According to PBE+U, EuYSi4N7 (P63mc) has a maximum local spin moment of 6.740 μB. At the r2SCAN level, FeCdTlF₆ (#163) shows a maximum local spin moment of 4.260 μB.